Computed values

FeNa2F4 in Pbam was studied in r2SCAN+U, where its mean atomic volume equals 12.3 A^3/atom.

Within r2SCAN+U, GeVF6 in R-3 is found to have a density ρ of 4.03 g cm⁻³.

Within PBE force theorem, Monte Carlo, Co9H in Immm (transition: Curie) is found to have a force-theorem Curie point of 1223 K.

FeNiRbF6 in Pmmm was studied in r2SCAN+U, where its density ρ equals 4.12 g cm⁻³ and its energy above the lowest-energy combination of other phases equals 52 meV atom⁻¹.

Within r2SCAN, Re5W3V4 in P4/mmm is found to have a density ρ of 16.16 g cm⁻³, an energy above the lowest-energy combination of other phases of 18 meV atom⁻¹, a cohesive energy of the solid of 6.97 eV/atom and a DOS(EF) of 0.41 per eV per atom.

RuMg2Sc2 in I4/mmm was studied in r2SCAN, where its density ρ equals 3.86 g cm⁻³, its energy above the lowest-energy combination of other phases equals -7 meV atom⁻¹, its cohesive energy of the solid equals 3.90 eV/atom and its DOS(EF) equals 0.45 per eV per atom.

HfPbF6 in Fm-3m was studied in HSE06, where its theoretical band-gap energy equals 7.12 eV.

Within r2SCAN+rVV10, SnTl2S3 in C2/m is found to have a density ρ of 6.36 g cm⁻³, an energy above the lowest-energy combination of other phases of 18 meV atom⁻¹ and a cohesive energy of the solid of 3.40 eV/atom. Experimentally, it has a density of 6.27 g/cm³ (monoclinic).